- AlCo4U in #216: PBEsol+SOC electronic DOS in a window of about ±0.2 eV centered on the Fermi energy 1.400 states/eV per atom
- VSrF6 in #225: PET-OMat-S (machine-learned potential) atomic volume 20.1 Å3/atom
- Ru4LaCaGe4 in #123: r2SCAN (remark: doubtful: it includes the strain energy of another functional's geometry) formation enthalpy -0.65 eV atom⁻¹
- Te2AsPCl2 in #8: r2SCAN+D3(BJ) atomic volume 26.3 Å3/atom
- TiCu2BaS4 in #23, at 3 GPa: SCAN harmonic average of the effective mass of holes over crystal directions 0.428 mₑ
- Mg3TeSe2 in #71, -1% biaxial strain in the (010) plane: r2SCAN atomic volume 22.1 Å3/atom
- ReTe2Cl12 in #2: r2SCAN-L magnetic moment per atom 0.20 μ_B/atom
- Sn3Mg3Se2Te4 in #12: PBEsol avg. NN distance at the Mg site (6 neighbors) 2.914 angstrom
- BaZnCd6 in P4/mmm: MS-B86bl electronic DOS in a window of about ±0.2 eV centered on the Fermi energy 0.468 states/eV per atom
- Gd2BaS3 in #12: PET-OMat-S (machine-learned potential) atomic volume 25.1 Å3/atom
- ScCu4Sb2 in P42/mnm: PET-OMat-S (machine-learned potential) atomic volume 17.2 Å3/atom
- CH3SiNO in #62: r2SCAN+D3(BJ) atomic volume 12.2 Å3/atom
- carbon dioxide-III, +1.2% uniaxial strain along [100]: DD-r2SCANH calculated bandgap 11.90 eV
- Bi3CuAuCo in #164, on the lattice of CoAuCuSn3: r2SCAN mean nearest-neighbor separation 2.608 angstrom, avg. NN distance at the Bi site (6 neighbors) 2.710 angstrom
- RhIrSi2 in #11, -0.5% biaxial strain in the (010) plane: r2SCAN energy difference ΔE with respect to the unstrained lattice 0.593 meV atom⁻¹, average in-plane stress (tensile positive) -1.590 GPa
- ScCr4C4 in I4/m, -0.5% uniaxial strain along [110]: r2SCAN electronic DOS in a window of about ±0.2 eV centered on the Fermi energy 0.749 states/eV per atom, energy difference ΔE with respect to the unstrained lattice 0.148 meV atom⁻¹, σ (uniaxial, tension positive) -0.851 GPa